First-principles data

With DFT (LDA), we obtain for MoPAs in Cmc21 a N(E) within ~0.2 eV of EF of 0.172 states/eV per atom.